Simulation summary

1. amorphous Al2O3 with 7.2 OH per nm², surface Al atom (bonded to 5 O, and to O of the adsorbate; 2.0 Å below the adsorbate-free surface's top heavy atom) beside intact adsorbed BuOH, coverage 0.90 per nm²: r2SCAN ΔSCF on r2SCAN+rVV10 geometries (remark: one small patch, and a learned potential made the glass; the surface is metastable, as it has a lower form; its calibration, in a metal, may not carry over) EB(Al 2p3/2) (adsorbate-free surface E_vac = 0, calibrated to one experimental line) 79.97 eV